First-principles data

[HSE06 hybrid DFT] CuAgBr2 (space group P-4m2): ρ = 5.088 g/cc, mean nearest-neighbour (NN) spacing = 2.549 angstrom, average distance between Cu and its 4 nearest neighbours = 2.494 angstrom, average distance between Ag and its 4 nearest neighbours = 2.714 angstrom